According to HSE06, a (010)-oriented slab of Ni₂PdP (approximately 8 Å thick, indexed in the ordered unit cell, with Li on the outermost Pd sites) has a mean density of states in a window of roughly ±0.2 eV centred on E_F of 0.276 states/eV per atom.

According to HSE12s, Ta_Zr (site 1 of 2) in InZr₆Hf (#187) (16.7% Ta-doped) has a mean density of states in a window of roughly ±0.4 eV centred on E_F of 0.741 states/eV per atom.

According to PET-OMat-S (machine-learned potential), a neutral C interstitial in Cu7Zn (Fm-3m) (32-atom cell, Cu-rich) has an E_f of 2.45 eV.

At the PET-OMat-S (machine-learned potential) level, the (101) surface of Pt4Sn (I4/m) (10.2 Å film) shows a γ_surf of 1.32 J m-2.